Calculated properties

Within PBE0-D3(BJ)//ωB97X-D3(BJ), the encounter complex in the gas-phase addition reaction of MoOCl₃ with BH₃ yielding MoH(BH₂O)Cl₃ (multiplicity: doublet) (remark: not checked against measurements) is found to have a ΔH_298 with respect to the isolated reactants of -112.5 kJ/mol.
the O₂ interstitial in amorphous In₂O₃ (site adjoining a void, optimized at q = 0 to O₂ of spin multiplicity 3, one O with a 2.50 Å bond to In, the other with no M–O bond) was studied in HSE06 (relaxed in HSE06) (remark: a learned potential made the glass; not checked against measurements, and a related check on crystals missed; one site in one model), where its trap depth E_c − E_t (1-/0) equals 1.08 eV.
A surface Ir atom (bonded to H and 9 Ir, and to C of the adsorbate; 0.1 Å above the adsorbate-free surface's top heavy atom) beside intact adsorbed (1,3-cyclohexadiene)(methylcyclopentadienyl)iridium on bare (111)-oriented iridium surface (adsorbed at an areal density of 0.98/nm²) was studied in r2SCAN on r2SCAN+rVV10 geometries (remark: partly dissociated, with a bond stretched by over 18%), where its ground-state partial charge on Ir from Bader analysis equals -0.02 e and its q_Bader(Ir) with the core hole (hole charge included) equals -0.17 e.
Within rev-vdW-DF2, the reaction cyclo[C(CH2CH3)(SiH2)CHCHCHCH]* → (EtCp)* + SiH2* on Si-terminated NiSi2(111) (remark: this method missed its lab check) is found to have an E_TS − E_IS, with the adsorbed reactant as initial state of 0.97 eV.
Within RPBE//r2SCAN+rVV10, the etch step (*Si)2SiBr2 + HBr(g) → (*Si)SiBr3 + *SiH (HBr breaking the Si-Si back bond; once the site has reacted with 1 HBr) on (111) surface of silicon with one Br atop every top-layer Si atom (cell area 1.15 nm²) (remark: not checked against measurements; includes the strain of a crowded layer; other bonds change too) is found to have a reaction energy with the separated reactants as the zero of energy of -2.16 eV.
Within PBEsol ΔSCF on r2SCAN+rVV10 geometries, a C atom (bonded to H and 2 C, and to 2 Co of the surface) of intact adsorbed acetylacetone (enol) on bare (0001)-oriented cobalt surface (adsorbed at an areal density of 1.19/nm²) (remark: its lab check passed, but had no case like this) is found to have a C 1s core-level binding energy relative to E_F (calibrated against one experimental peak) of 284.62 eV.
Within rev-vdW-DF2 on r2SCAN+rVV10 geometries, lone molybdenum atom on a free-standing one-layer 1T-PtSe₂ membrane with one missing Se atom in the top face (remark: the same calculation in r2SCAN+rVV10 missed its lab check; a lower state that displaces an atom of the sheet isn't counted) is found to have a maximum binding energy over all sites, relative to the free atom (positive = bound) of 4.46 eV and an energy of the most strongly bound site measured from the adatom state on the pristine sheet of -2.57 eV.
a 6-atom Ni cluster on TiN(111), with a full layer of O in the places of the next N (lowest form found, unreacted with the surface) was studied in RPBE (remark: the same calculation in r2SCAN+rVV10 missed its lab check; an idealized termination), where its binding energy per atom relative to isolated adatoms (positive = bound) equals 0.67 eV, its reaction energy for cluster(N) → cluster(N−1) + isolated adatom, all adsorbed equals 0.64 eV, its formation energy per atom relative to the bulk metal equals 1.55 eV, its mean adsorption energy per atom relative to free atoms (positive = exothermic) equals 2.58 eV and its energy required to break up into separate 3- and 3-atom clusters on the surface equals 1.46 eV.
Ti at the coincidence interface of Cu(111) with bcc Ta(110) (one solute atom per 0.78 nm², matched at 14:10 surface cells, rotated by 10.2°, Ta strained by 3.1% and -2.7%) was studied in r²SCAN (remark: this method missed its lab check; an idealized interface, with no sites tried inside the Ta; the conductor would break within itself first), where its Rice-Wang strengthening energy per solute atom (positive = strengthening, negative = embrittling), solute remaining on the Ta surface equals 0.67 eV and its solute-induced change in work of separation, with the solute on the Ta side after fracture equals 0.14 J m⁻².
Within r²SCAN, a Ga atom (bonded to 4 O at 1.81 to 1.93 Å) in low-density a-InGaZnO₄ (ρ = 5.53 g/cm³) (quenched, defect-free, sample ID 3) (remark: such values missed their lab check; a learned potential made the glass) is found to have a ⁷¹Ga C_Q of -24.1 MHz and an EFG tensor asymmetry of 0.47.
the reaction BCl₃(PH₃)(g) + e⁻ → BCl₃⁻(g) + PH₃(g) was studied in PBE0-D3(BJ)//ωB97X-D3(BJ) (remark: not checked against measurements), where its thermochemical threshold E_th(0 K) equals -0.25 eV.
Within r2SCAN+rVV10, HfBr₄ on α-cristobalite SiO₂(101) with 2.4 trimethylsiloxy and 2.4 OH groups per nm² (molecular adsorption, coverage 0.61 nm⁻²) (remark: not checked against measurements; distant slab atoms move, so it may depend on the cell's size; one of several forms of this termination) is found to have an adsorption energy (negative if bound) of -0.86 eV.
Within r2SCAN+rVV10, individual Ag atom on a free-standing 1H-MoSe₂ membrane with a defect cut from its upper face by removing one Mo and three Se atoms bonded to it (at the saddle point for penetration through the sheet) is found to have an out-of-plane position relative to the sheet centre plane of -1.30 Å, a net atomic charge of Ag from Bader analysis of 0.13 e, a Hirshfeld spin population of Ag, N↑ − N↓ of 0.06 Bohr magnetons, a total magnetic moment of 1 Bohr magnetons, a shortest Ag–Se distance d_min of 2.57 Å and a shortest Ag–Mo distance d_min of 2.79 Å.
The Sc_{Mg} defect in rock-salt MgO (1×10²⁰ cm⁻³ of defects in the +1 charge state, neglecting phonon-carrier scattering) was studied in HSE06 (partly with r2SCAN force constants) + T-matrix and Boltzmann transport (remark: the same calculation in r2SCAN missed its lab check on dopants that give free carriers; the defect's scattering is probably a little low), where its phonon thermal conductivity at 300 K with mean free paths limited to 20 nm by boundary scattering equals 18.1 W/mK, its phonon thermal conductivity at 300 K with mean free paths limited to 100 nm by boundary scattering equals 29.5 W/mK and its phonon thermal conductivity at 300 K with mean free paths limited to 1000 nm by boundary scattering equals 40.4 W/mK.
perovskite SrHfO3 with 1 Al for Hf and 1 F for O in 8 formula units (lowest arrangement found, stress-free, space group P1) was studied in GGA-PBEsol (remark: not checked against measurements), where its lowest zone-center optical phonon frequency of the 40-atom cell without LO-TO splitting equals 63 cm^-1 and its max. optical phonon freq. at Γ (40-atom cell, no NAC) equals 826 cm^-1.
Within ωB97M-V//ωB97X-D3(BJ), gaseous Ta(NMe2)⁺ (quartet, cation of: (dimethylamido)tantalum) (remark: the doublet is spin-contaminated, so the true gap may differ much; a ground state's spin is unsure) is found to have an E_el(doublet) − E_el(quartet) of 0.03 eV.